Simulation summary

Ho6TlGa2(121) [Immm, #71] by DFT (r2SCAN) => surface energy per unit area 1.24 J/m2
ThMn2Si2(114) [I4/mmm, #139] by DFT (r2SCAN) => surface energy per unit area 1.65 J/m2
Hf4BN2 [Cmcm, #63] by DFT (PBEsol) => ΔHf -1.32 eV/atom
Ti2Ta2In(10-14) [R-3m, #166] by DFT (r2SCAN) => surface energy per unit area 2.02 J/m2
LiGe3P3 [Pbam, #55] by DFT (r2SCAN) => ΔHf -0.22 eV/atom
Ba2NbO4(001) [I4/mmm, #139] by RPBE => nitrogen adsorption energy calculated with the RPBE functional 2.29 eV
Sr2CoSi2O7 [P-421m, #113] by DFT (r2SCAN) => V/N 13.8 A^3/atom
Ta2V3Os(01-12) [R-3m, #166] by DFT (r2SCAN) => surface energy per unit area 3.30 J/m2
La24ScGa7O48 [Cm] by r2SCANh => net magnetization 0.00 μB/atom
Cd3ZnSe4 [I-42m, #121] by r2SCAN+rVV10 => minimum CB to CB+1 separation ΔE_min around the CBM 2.11 eV, effective electron mass mn* in the direction of lowest mass 0.11 m_e, m*e along the heaviest axis 0.11 m_e, absolute CBM offset between spin channels 0.00 eV, splitting between the lowest and next conduction bands at the conduction band minimum 2.20 eV, minimum VB1–VB2 splitting over states near the VBM 0.00 eV
MgNiAl4(011) [Pmma, #51], nonmagnetic calculation by DFT (r2SCAN) => work function 3.83 eV
CuAuSn(001) [I4/mmm, #139] by DFT (r2SCAN) => surface energy per unit area 0.76 J/m2
Ta4NbGe3 [I4/mcm, #140] by DFT (r2SCAN) => ΔHf -0.42 eV/atom
HgCdTeS [R3m, #160], interstitial Ni atom by the study of a defect (r2SCAN+rVV10, against HSE06's band edges) => formation energy of the defect with the Fermi level at mid-gap, under growth conditions that favour it 1.21 eV, interstitial formation energy at mid-gap (elemental reference) 1.04 eV
BiCuP2S6 [R-3] by r2SCAN+rVV10 => bulk modulus B 29 GPa
Cu2ZnGeSe2S2 [Pmn21] by DFT (r2SCAN) => bulk modulus B 74 GPa
ErPd2Si2 [I4/mmm] by RPBE (remark: −2.18 eV on another face) => sulfur adsorption energy calculated with the RPBE functional -1.292 eV
Ti6Zn7 [R-3m, #166] by DFT (r2SCAN) => mass density 6.29 g/cm³, formation energy ΔEcp relative to the most competing phases 17 meV per atom, E_coh 3.21 eV/atom, DOS(EF) 0.60 per eV per atom
CoAl5 [I4/mcm, #140] by DFT (r2SCAN) => spin polarization P of the electric current (P < 0 for minority spin) 0.00 %, minimum plasma energy ħω_p over all directions 2.14 eV, largest principal plasma frequency 2.86 eV, product of bulk resistivity and electron mean free path 30.1 10⁻¹⁶ Ω m², (ρλ)_min (best transport axis) 25.8 10⁻¹⁶ Ω m², ρ0λ along the worst transport axis 45.2 10⁻¹⁶ Ω m²
Gd3TlO(110) [Pm-3m, #221] by r2SCAN+rVV10 => surface energy per unit area 1.31 J/m2
K2SiAs2(010) [Ibam, #72] by DFT (r2SCAN) => VBM depth below vacuum 2.66 eV
HfMoN2 [Pnma, #62], ion: Cu, by: interstitial, directions: 1 by r2SCAN (on a learned potential's structures, which DFT didn't relax again where its forces were small, with any size correction from that potential's own relaxations) => copper interstitial migration energy along the most favorable pathway 0.482 eV
PdAl8Si7O28 [P1] by hybrid DFT (HSE06) => computed band gap 2.24 eV
YPd5P [P4/mmm] by DFT (r2SCAN) => mass density 9.53 g/cm³, formation energy ΔEcp relative to the most competing phases 11 meV per atom, E_coh 4.78 eV/atom, DOS(EF) 0.32 per eV per atom
HgMnCl4 [P2/m, #10] by hybrid DFT (HSE06) => computed band gap 3.08 eV
Ruddlesden–Popper Ca3Mn2O7 [Cmc21, #36] by r2SCAN+U => shear modulus G 87 GPa, Young's modulus E 222 GPa
CaCd7O8 [P-6m2, #187] by DFT (r2SCAN) => shear modulus G 26 GPa, Young's modulus E 73 GPa
Cu2HgSiSeS3 [Cm, #8] by r2SCAN+rVV10 => net magnetization 0.00 μB/atom
TaNi3 [P21/m] by DFT (r2SCAN) => bulk modulus B 244 GPa
Zr5NiGe3 [P63/mcm, #193] by DFT (r2SCAN) => shear modulus G 72 GPa, Young's modulus E 183 GPa
SnAs3 [R-3m], (10-14) surface by r2SCAN+rVV10 => work function 4.70 eV
Rb2Ti6O13 [C2/m, #12] by hybrid DFT (HSE06) => computed minimum vertical gap between the valence and conduction bands 4.50 eV, bandgap calculated with spin–orbit coupling (SOC) 4.36 eV